Calculated properties

crystal	space group	system	theory	remark	surface energy per unit area [J m⁻²]
(01$\bar{1}$5) GaGeCN surface	R3m, rhombohedral	-	DFT-r2SCAN	may be polar	2.34
(110) LiCuTe surface	F$\bar{4}$3m, cubic	-	DFT-r2SCAN	-	0.28
(0001) SrNi$_2$Ge surface	R$\bar{3}$m, rhombohedral	another cut, no spin	DFT-r2SCAN	-	1.06
Mn5Sc2S8	I4/mmm	(001) surface	DFT-r2SCAN	-	0.43